DFT results

[transition-state theory on r2SCAN+rVV10] amorphous HfO2 with 6.7 OH per nm², carrying the product of Ru(tmm)(CO)3 → Ru(tmm)(CO)2* + CO, H2 adsorbed, 1.19 nm² cell, gas at 10 Pa (remark: not checked against measurements; one patch of a glass that a learned potential made): log10 of the equilibrium site occupancy (fraction of sites) by the intact molecule at 250 °C, neglecting reactions = -7.4